Compound	Functional	Surface energy [J/m2]
(001)-oriented orthorhombic lanthanum orthoferrite surface	r2SCAN+U	1.26